compound, method, remark, log10(k_des/s⁻¹) at 200 °C, log10(k_des/s⁻¹) at 300 °C, log10(k_des/s⁻¹) at 400 °C
adsorbed CH₃CH(CH₃)CH₃ on θ-CuAl₂(101) with mixed Al/Cu termination, detailed balance with unit sticking on rev-vdW-DF2, this method missed its lab check on binding energies, 11.9, 12.4, 12.7